Simulation summary

compound  space group  case  functional  remark  result  expt.
tin disulfide  Fd$\bar{3}$m, no. 227  +1.6% axial strain in the [111] direction  WC  -  calculated band-gap energy 1.03 eV  unstrained SnS2 (CdI2 type, berndtite, P-3m1): band gap = 2.2 eV
Zn2GeSiN4  Pc  +1.5% biaxial strain in the (010) plane  DFT-LDA  -  calculated band-gap energy 2.59 eV  -
FeCoNi  P3m1  -  EAM (force field)  -  Voigt–Reuss–Hill shear modulus 55.83 GPa; isotropic Young's modulus in the Voigt–Reuss–Hill (VRH) scheme 149.7 GPa; elastic stiffness c11 274.1 GPa; elastic stiffness c12 114.7 GPa; elastic stiffness c13 82.70 GPa; elastic stiffness c33 298.2 GPa  FeCoNi (Fm-3m): shear modulus = 60 GPa (polycrystal); FeCoNi (fcc, Fm-3m): Young's modulus = 162.3 GPa (tensile test)
WBiI  P$\bar{6}$m2, no. 187  external pressure of 4 GPa  rev-vdW-DF2  -  ΔV/V$_{0}$ -6.562 %  -
Mg$_{2}$SnTiO$_{6}$  P4mm, no. 99  -  SevenNet-l3i5 (machine-learned potential)  without LO-TO splitting  maximum zone-center phonon frequency (no LO-TO splitting) 829 cm-1  -
Al<sub>2</sub>As<sub>3</sub>GaInSb  P2<sub>1</sub>  -  HSE  -  calculated direct band gap 1.421 eV  -
ZnGaAlSe$_{4}$  I$\bar{4}$, no. 82  -  HSE06@PBE  -  calculated direct band gap 2.884 eV  -
chromium tribromide  -  freestanding sheet  DFT-LDA  -  E$_{vac}$ − E$_{CBM}$ 4.84 eV  -